VCoSi [Pnma], (001) surface, 6.8 Å film by PBEsol → DOS within ~0.2 eV of EF 1.268 states/eV per atom
1T-TaS2 [P-3m1], Cr substituting for Ta, 11.1% Cr by HSE06 → DOS within ~0.4 eV of EF 0.333 states/eV per atom, spin polarization around the Fermi energy -2.61 %, net spin magnetic moment per cell 2.478 Bohr magnetons, maximum atom-resolved spin moment 2.801 Bohr magnetons
Mg2ZrRh [F-43m], In substituting for Mg (next to 4 Mg and 4 Zr), 1 in 16 by MS-PBEl → DOS within ~0.4 eV of EF 0.771 states/eV per atom
BiCdS2Cl [#12] by MS-PBEl → directional harmonic mean hole mass ⟨1/mh*⟩⁻¹ 0.923 m₀